First-principles data

crystal, space group, case, theory, result, experimental value
SrIn2As2, P63/mmc, -, r2SCAN, crystallographic density Dx 5.44 g/cm3; decomposition energy ΔEd (compound minus competing phases) -62 meV atom⁻¹; atomisation energy per atom 3.27 eV/atom; DOS(EF) 0.00 per eV per atom, -
AgZnInTe₃, "Cm, No. 8", -, r2SCAN, crystallographic density Dx 5.77 g/cm3; decomposition energy ΔEd (compound minus competing phases) 15 meV atom⁻¹; atomisation energy per atom 2.68 eV/atom, -
NiZr₁₂Sn₃O₃₂, "P1, No. 1", -, PBE0, crystallographic density Dx 6.05 g/cm3; decomposition energy ΔEd (compound minus competing phases) 80 meV atom⁻¹, -
PdSe, "P4₂/mbc, No. 135", -, r2SCAN, crystallographic density Dx 7.66 g/cm3; decomposition energy ΔEd (compound minus competing phases) -22 meV atom⁻¹; atomisation energy per atom 3.70 eV/atom, PdSe (P42/m): density 7.8 g/cm³
distorted infinite-layer CaFeO₂, -, -, r²SCAN+U, crystallographic density Dx 4.15 g/cm3; decomposition energy ΔEd (compound minus competing phases) 35 meV atom⁻¹, -
Ag₃BeTe₄, "I4̄2m, No. 121", -, r2SCAN, crystallographic density Dx 6.12 g/cm3; decomposition energy ΔEd (compound minus competing phases) 112 meV atom⁻¹; atomisation energy per atom 2.75 eV/atom; DOS(EF) 0.55 per eV per atom, -
2H-WS2, P63/mmc, -, r2SCAN, crystallographic density Dx 7.19 g/cm3; decomposition energy ΔEd (compound minus competing phases) -907 meV atom⁻¹; atomisation energy per atom 5.53 eV/atom, "density 7.7325 g/cm³ (tungstenite, X-ray), cohesive energy 5.71 eV per atom (heats of formation)"
RhBe₈Sn₃Si₄As₁₆, "I4̄, No. 82", -, r²SCANh, crystallographic density Dx 4.78 g/cm3; decomposition energy ΔEd (compound minus competing phases) 89 meV atom⁻¹, -
Mn2Sc2O7, Fd-3m, -, r2SCAN, crystallographic density Dx 4.72 g/cm3; decomposition energy ΔEd (compound minus competing phases) -25 meV atom⁻¹; atomisation energy per atom 6.00 eV/atom, -
SrMgSn, Pnma, -, r2SCAN, crystallographic density Dx 4.32 g/cm3; decomposition energy ΔEd (compound minus competing phases) -76 meV atom⁻¹; atomisation energy per atom 2.91 eV/atom; DOS(EF) 0.02 per eV per atom, -
alpha-NaAlO₂, -, -, r2SCAN, crystallographic density Dx 3.62 g/cm3; decomposition energy ΔEd (compound minus competing phases) 29 meV atom⁻¹; atomisation energy per atom 5.37 eV/atom, "density 3.61 g/cm³ (α-NaFeO2 type, high-pressure form, synthesised at 110 kbar and 900 C)"
Mg₃₆TcIr₁₇, "P4/mmm, No. 123", NSP calculation, r2SCAN, crystallographic density Dx 7.89 g/cm3; atomisation energy per atom 3.80 eV/atom; DOS(EF) 0.37 per eV per atom, -
Zr₁₄Al₂₈C₃₅O, "R3, No. 146", NSP calculation, r2SCAN, crystallographic density Dx 4.44 g/cm3; atomisation energy per atom 6.29 eV/atom; DOS(EF) 0.082 per eV per atom, -
CaZn₁₅V₁₆O₄₈, "P1, No. 1", -, HSE06, crystallographic density Dx 4.96 g/cm3; decomposition energy ΔEd (compound minus competing phases) 80 meV atom⁻¹, -
Ca₇ZnZr₈(BO₃)₁₆, "R3̄, No. 148", -, PBE0, crystallographic density Dx 3.74 g/cm3; decomposition energy ΔEd (compound minus competing phases) 22 meV atom⁻¹, -
ZrN, "P6₃/mmc, No. 194", -, r2SCAN, crystallographic density Dx 7.12 g/cm3; atomisation energy per atom 7.05 eV/atom; DOS(EF) 0.198 per eV per atom, "ZrN (NaCl type, Fm-3m): cohesive energy 7.48 eV per atom; ZrN (fcc, Fm-3m): density 7.32 g/cm³"